Calculated properties

Compound & Case & Method & Remark & Hf 4f7/2 core-level binding energy (CLBE, from the surface's pre-adsorption vacuum level, aligned to one measured peak) [eV] \\
\hline
hydroxylated monoclinic HfO2(-111), with 2.3 terminal OH, 2.3 bridging OH and 2.3 H2O per nm² & surface Hf atom (bonded to 6 O, and to F of the adsorbate; 2.0 Å below the adsorbate-free surface's top heavy atom; one of 2 alike) beside intact adsorbed MoF6, coverage 0.76 per nm² & HSE06 ΔSCF on r²SCAN+rVV10 geometries & its lab check passed, but had no case like this; its calibration, in a metal, may not carry over; a bond of the surface opens; less sure for a transition metal in a compound & 21.13 \\